DFT results

DFT (PBE) predicts that Pt2Al3 in P-3m1 (+3% biaxial strain in the (0001) plane, other dimensions held) has a density of states within about 0.2 eV of the Fermi level of 0.187 states/eV per atom. DFT (PBEsol) gives AlN (-1.5% (0001) biaxial strain) a strain normal to the (0001) plane of 0.872 %. DFT (r2SCAN) gives LaB<sub>6</sub> in Pm-3m, cubic (uniaxial strain ∥ [001]: +3%) a resistivity from phonons at 300 K (in the basal plane) of 8.514 μΩ cm, a resistivity from phonons at 300 K (along c) of 8.575 μΩ cm, an electron-phonon coupling constant λ of 0.258 and an electrons' mean free path at 300 K of 20.00 nm. When unstrained LaB6 (Pm-3m) is measured, the resistivity is 15 μΩ cm (300 K) and the electron–phonon coupling constant is 0.33 (by McMillan's formula, from superconducting transition temperature). hybrid DFT (HSE06) gives Na2Te in Fm-3m a calculated smallest direct gap of 2.882 eV.